DFT results

orthorhombic ordered Sn₀.₂₅Si₀.₇₅ in Pmn2₁, orthorhombic by SevenNet-l3i5 (machine-learned potential) -> cell volume per atom 24.0 Å³ per atom